DFT results

At the r²SCAN level, AuRh5La8 (I-4) (remark: metallic, and in good metals electrons carry most of the heat) shows a ratio of bulk to shear moduli (K/G) of 3.81, a longitudinal speed of sound of 3.14 km/s, a transverse wave speed cT of 1.38 km/s, an average sound velocity of 1.56 km/s, a TD of 156 K and a minimal lattice thermal conductivity (k_min) of 0.37 W/(m·K).

According to r²SCAN, TlEuMo2O8 (P4/nnc) has a ratio of bulk to shear moduli (K/G) of 1.75, a longitudinal speed of sound of 3.90 km/s, a transverse wave speed cT of 2.22 km/s, an average sound velocity of 2.47 km/s, a TD of 295 K and a minimal lattice thermal conductivity (k_min) of 0.75 W/(m·K).

According to r²SCAN, Ir5Sr2Si4 (Fmmm) (remark: metallic, and in good metals electrons carry most of the heat) has a ratio of bulk to shear moduli (K/G) of 2.05, a longitudinal speed of sound of 4.82 km/s, a transverse wave speed cT of 2.62 km/s, an average sound velocity of 2.92 km/s, a TD of 332 K and a minimal lattice thermal conductivity (k_min) of 0.81 W/(m·K).

According to r²SCAN, IrNiFeV (Pmmm) (remark: metallic, and in good metals electrons carry most of the heat) has a ratio of bulk to shear moduli (K/G) of 1.79, a longitudinal speed of sound of 5.68 km/s, a transverse wave speed cT of 3.21 km/s, an average sound velocity of 3.57 km/s, a TD of 459 K and a minimal lattice thermal conductivity (k_min) of 1.3 W/(m·K).

At the r²SCAN level, Co4CaB4 (P4_2/n) (remark: metallic, and in good metals electrons carry most of the heat) shows a ratio of bulk to shear moduli (K/G) of 1.60, a longitudinal speed of sound of 8.04 km/s, a transverse wave speed cT of 4.70 km/s, an average sound velocity of 5.21 km/s, a TD of 720 K and a minimal lattice thermal conductivity (k_min) of 2.1 W/(m·K).

At the r²SCAN+rVV10 level, Ba4RhPd (C2/c) shows a ratio of bulk to shear moduli (K/G) of 1.61, a longitudinal speed of sound of 2.12 km/s, a transverse wave speed cT of 1.23 km/s, an average sound velocity of 1.37 km/s, a TD of 117 K and a minimal lattice thermal conductivity (k_min) of 0.21 W/(m·K).

At the r²SCAN level, AlWTi3 (C2/m) (remark: metallic, and in good metals electrons carry most of the heat) shows a ratio of bulk to shear moduli (K/G) of 2.20, a longitudinal speed of sound of 5.58 km/s, a transverse wave speed cT of 2.96 km/s, an average sound velocity of 3.31 km/s, a TD of 388 K and a minimal lattice thermal conductivity (k_min) of 0.99 W/(m·K).

At the r²SCAN level, Al11RhLa (C2/m) (remark: metallic, and in good metals electrons carry most of the heat) shows a ratio of bulk to shear moduli (K/G) of 1.96, a longitudinal speed of sound of 6.29 km/s, a transverse wave speed cT of 3.46 km/s, an average sound velocity of 3.86 km/s, a TD of 446 K and a minimal lattice thermal conductivity (k_min) of 1.1 W/(m·K).

At the r²SCAN level, ordered Cd0.2Zn0.8Se (R3m) shows a ratio of bulk to shear moduli (K/G) of 2.41, a longitudinal speed of sound of 4.23 km/s, a transverse wave speed cT of 2.19 km/s, an average sound velocity of 2.45 km/s, a TD of 253 K and a minimal lattice thermal conductivity (k_min) of 0.58 W/(m·K).

At the r²SCAN level, Hg2NaO2I (P6_222) shows a ratio of bulk to shear moduli (K/G) of 3.11, a longitudinal speed of sound of 2.71 km/s, a transverse wave speed cT of 1.29 km/s, an average sound velocity of 1.45 km/s, a TD of 154 K and a minimal lattice thermal conductivity (k_min) of 0.38 W/(m·K).

According to r²SCAN, Ga6IrY (P4/mmm) (remark: metallic, and in good metals electrons carry most of the heat) has a ratio of bulk to shear moduli (K/G) of 2.96, a longitudinal speed of sound of 4.22 km/s, a transverse wave speed cT of 2.04 km/s, an average sound velocity of 2.29 km/s, a TD of 259 K and a minimal lattice thermal conductivity (k_min) of 0.67 W/(m·K).

According to r²SCAN, Ni4Ti5P4 (I4/m) (remark: metallic, and in good metals electrons carry most of the heat) has a ratio of bulk to shear moduli (K/G) of 1.77, a longitudinal speed of sound of 7.56 km/s, a transverse wave speed cT of 4.29 km/s, an average sound velocity of 4.77 km/s, a TD of 609 K and a minimal lattice thermal conductivity (k_min) of 1.6 W/(m·K).

At the r²SCAN level, NiCo5 (C2/m) (remark: metallic, and in good metals electrons carry most of the heat) shows a ratio of bulk to shear moduli (K/G) of 2.12, a longitudinal speed of sound of 6.11 km/s, a transverse wave speed cT of 3.29 km/s, an average sound velocity of 3.67 km/s, a TD of 496 K and a minimal lattice thermal conductivity (k_min) of 1.5 W/(m·K).

At the r²SCAN level, Ca3Sr2Ba2 (P-1) (remark: metallic, and in good metals electrons carry most of the heat) shows a ratio of bulk to shear moduli (K/G) of 1.69, a longitudinal speed of sound of 2.92 km/s, a transverse wave speed cT of 1.68 km/s, an average sound velocity of 1.86 km/s, a TD of 148 K and a minimal lattice thermal conductivity (k_min) of 0.25 W/(m·K).

At the r²SCAN+U level, CrMnF4 (P2_1/c) shows a ratio of bulk to shear moduli (K/G) of 3.16, a longitudinal speed of sound of 5.51 km/s, a transverse wave speed cT of 2.60 km/s, an average sound velocity of 2.93 km/s, a TD of 370 K and a minimal lattice thermal conductivity (k_min) of 1.1 W/(m·K).

According to r²SCAN+U, Ni2CaO4 (P2/c) has a ratio of bulk to shear moduli (K/G) of 2.38, a longitudinal speed of sound of 6.79 km/s, a transverse wave speed cT of 3.52 km/s, an average sound velocity of 3.94 km/s, a TD of 525 K and a minimal lattice thermal conductivity (k_min) of 1.5 W/(m·K).